First-principles data

r2SCAN predicts that the (001) surface of Ir2Ni (I4/mmm) (10.8 Å film) has a density of states within about 0.2 eV of the Fermi level of 1.441 states/eV per atom.